Q: What does r²SCAN give for MnPd6Au (P4/mmm, #123)?
A: The plasma frequency is 4.39 eV, the rms Fermi velocity is 3.60 ×10⁵ m/s, the resistivity times mean free path is 11.5 ×10⁻¹⁶ Ω m², the lowest plasma frequency is 3.87 eV, the highest plasma frequency is 4.63 eV and the resistivity times mean free path along best axis is 10.5 ×10⁻¹⁶ Ω m².